Simulation summary

* LaYCo4B4 (P4/mmm): r2SCAN meta-GGA V/N 12.5 Å3/atom
* Sr3NiPt5 (R-3m): r2SCAN meta-GGA volumetric mass density 12.30 g/cm3, energy above the lowest-energy combination of other phases 62 meV per atom, atomisation energy per atom 5.04 eV per atom, electronic DOS g(EF) 0.51 per eV per atom
* orthorhombic InSb₂Sc (C222₁): r2SCAN+rVV10 enthalpy of formation -0.48 eV per atom
* Hf6Ge (Iba2): r2SCAN meta-GGA net magnetization 0.00 Bohr magnetons per atom
* SrTa3O4 (Cmmm): r2SCAN meta-GGA volumetric mass density 10.45 g/cm3, energy above the lowest-energy combination of other phases 132 meV per atom, atomisation energy per atom 7.07 eV per atom, electronic DOS g(EF) 0.28 per eV per atom
* Cu3RuO5 (P-1): r2SCAN meta-GGA volumetric mass density 5.92 g/cm3, energy above the lowest-energy combination of other phases 93 meV per atom, atomisation energy per atom 4.39 eV per atom, electronic DOS g(EF) 0.14 per eV per atom
* Li2Co2Rh2Ga5 (R-3m): r2SCAN meta-GGA net magnetization 0.00 Bohr magnetons per atom
* Li3(B2H7)(BH4)2 (Cmmm): r2SCAN meta-GGA volumetric mass density 0.67 g/cm3, atomisation energy per atom 3.23 eV per atom
* monoclinic Au₃LaNi₂Sb₄ (Cm): r2SCAN+rVV10 enthalpy of formation -0.41 eV per atom
* rhombohedral Cu₃Li₃Ni₂O₈ (R-3m): r2SCAN+U largest atomic magnetic moment 1.67 Bohr magnetons, Js 0.50 T, E(lowest non-FM order) − E(FM) -29 meV per magnetic atom
* cubic O₁₂TaTc₃ (Im-3m): r2SCAN meta-GGA enthalpy of formation -1.72 eV per atom
* orthorhombic Al₂O₄V (Pbcm): r2SCAN+U volumetric mass density 4.18 g/cm3